First-principles data

* half-Heusler MgPtSb (space group F-43m): r2SCAN intraband plasma frequency Ωp 6.3 eV, vF,rms 0.88 ×10⁶ m/s, total DOS at the Fermi level (both spins) 0.40 per eV per atom, EPC constant λ 0.40, electron-phonon coupling parameter for transport 0.39, energy below which phonons contribute 50% of the transport coupling constant λtr 12 meV
* SrAg2GeSe2S2 (space group C2): r2SCAN + SOC (remark: The undoped crystal's own electrons and holes change the coefficient by 10 μV/K or more up to 10¹⁸ per cm³ at 900 K, and the second set's often at heavier doping and lower temperature too. Those values hang on the gap, and on giving electrons and holes the same relaxation time. r2SCAN usually makes a gap too narrow. HSE06 gives these bands a gap of 1.09 eV) Seebeck coefficient S of the undoped material at room temperature along the principal axis of lowest conductivity -381 μV/K, Seebeck coefficient S of the undoped material at 600 K along the principal axis of lowest conductivity -241 μV/K, Seebeck coefficient S of the undoped material at 900 K along the principal axis of lowest conductivity -175 μV/K
* ScIn2AlO6 (space group R3), at 600 K: r2SCAN median mean free path of heat-carrying phonons 40 nm, κ-weighted median phonon speed 3.7 km/s, median heat-carrier lifetime 9.0 ps
* WN (tungsten mononitride) (space group Cm): r2SCAN ħω_max 89 meV